an O vacancy near the interface of HfO2/SiO2 on Si(001), 0.3 Å into the Si from interface 1, the upper (001) face of Si against SiO2, total charge 0, reaction: Si-Si + H2O → Si-OH + H-Si by r2SCAN + harmonic transition-state theory (remark: one path at one site in one model; only H's modes are counted; no tunnelling; not checked against measurements) → factor by which the forward reaction is faster with hydrogen than with deuterium at 125 °C 4.3, factor by which the forward reaction is faster with hydrogen than with deuterium at 400 °C 2.4, hydrogen/deuterium rate ratio of the back reaction at 125 °C 1.9, hydrogen/deuterium rate ratio of the back reaction at 400 °C 1.6
normal-density amorphous SiO2 generated by bond switching, one triplet O2 molecule, lowest-energy interstitial site of one cell, centre 3.25 Å from the nearest pristine host atom, shortest nonbonded contact O···O 3.19 Å by r2SCAN+rVV10 (remark: not checked against measurements; the glass is a bond-switching model; the search can miss sites where the gas takes an electron or reacts) → incorporation energy relative to the isolated gas species (negative if bound) -0.30 eV, zero-point energy correction to the solution energy 0.01 eV
wurtzite GaN (P63mc), P on N's site next to interstitial H, in its lowest form at each charge by HSE06 (remark: not checked against measurements) → algebraically smallest eigenvalue of Pij, the elastic dipole tensor, in the -1 charge state with EF at the valence-band edge (positive if the crystal expands) 20.6 eV, elastic dipole tensor, middle principal component, q = -1, EF at VBM, positive if the defect expands the lattice 20.8 eV, P1 in the -1 charge state for EF = Ev (elastic dipole principal values ordered P1 ≥ P2 ≥ P3, positive for dilatation of the crystal) 26.8 eV
Cl-terminated rutile TiO2(110) with terminal and bridging chlorine coverages of 2.6 and 2.6 nm⁻², respectively, etch step *TiCl2 + *O + HF(g) + HF(g) → *TiCl2-F + *O-H + HF(g) (HF splitting its H-F bond over TiCl2 and O, with a second HF as the proton's relay), initial bond lengths of one Ti at the site: Ti–O 1.83, 1.84, 1.96, 2.01 Å and Ti–Cl 2.47, 2.50 Å, 1.15 nm² cell by r2SCAN+rVV10 (remark: not checked against measurements; includes the strain of a crowded layer; other bonds change too; sensitive to the slab's thickness; the product isn't quite the equation's) → E_rxn, isolated reactants to isolated products -0.64 eV, ΔE from separated reactants to adsorbed products, prior to desorption -1.74 eV, ΔE_des of the gaseous product 1.10 eV